DFT results

Compound; Space group; Method; Mean Bader basin volume (La) [Å³]; Mean Bader basin volume (Si) [Å³]; Mean Bader basin volume (P) [Å³]; Mean Bader basin volume (S) [Å³]
La6SiP2S3; C2/m, monoclinic; r²SCAN+rVV10; 22.7; 34.2; 32.0; 29.8